Computed values

crystal & symmetry & case & functional & result \\
\hline
In7Te10 & R32 & - & HSE06 & theoretical largest eigenvalue gap in the neighborhood of the Fermi level 1.769 eV; theoretical energy of the lowest unoccupied state relative to the highest occupied state 1.769 eV \\
ordered LaPd2In0.5Al1.5 & #21 & Fe incorporated on the Al sublattice (5-fold site), site fraction 1/9 & r2SCAN & substitutional energy 1.94 eV \\
EuFCl & #129 & (100)-oriented surface, thickness t = 6.0 Å & r2SCAN & γ_surf 0.64 J/m2 \\
ordered Sr0.5Ca1.5PdNiAs4 & #8 & - & r2SCAN & electronic DOS in a window of about ±0.4 eV centered on the Fermi energy 0.364 states/eV per atom; energy of mixing ΔE_mix (reference states: Sr2PdNiAs4 and Ca2PdNiAs4, both in space group Amm2) 6.414 meV atom⁻¹ \\